First-principles data

B1 HfN; PBEsol; density of states N(E) averaged over approximately EF ± 0.2 eV: 0.300 states/eV per atom; avg. Fermi velocity vF: 11.01 10⁵ m/s; arithmetic mean of the Voigt and Reuss shear moduli: 172.0 GPa; polycrystalline Young's modulus (Hill): 431.1 GPa; single-crystal elastic constant C11: 648.2 GPa; single-crystal elastic constant C12: 112.9 GPa; vs measured: shear modulus 141 GPa (isotropic average), Young's modulus 420 GPa (ceramic, 298 K, stoichiometric, porosity unknown), C11 679 GPa (rock salt), C12 119 GPa (rock salt)
B2 WMo in Pm-3m, #221; PBE+rVV10L (remark: doubtful: it includes the strain energy of another functional's geometry); relative energy vs. Cmmm ordering: -8.123 meV per atom